First-principles data

KNa2YCl6 (R3, #146), Te_Cl defect (site 1 of 2), site fraction 1/18 by PBEsol -> substitutional energy 3.57 eV
NaLiZnTe2 (P3m1, #156), (11-20) facet, 6.6 Å thick layer by MS-B86bl -> IP 5.06 eV
Fe6Co2Pd3Ni (P4mm, #99), Cr_Fe defect (site 3 of 6), dopant: Cr, 8.33% by PBEsol+DMFT -> maximum dynamically screened moment of a d shell in the paramagnetic state 2.661 Bohr magnetons, largest instantaneous d-shell magnetic moment 2.921 Bohr magnetons
HfZrAsP (R3m, #160) by r2SCAN -> volume per atom 19.1 Å³ per atom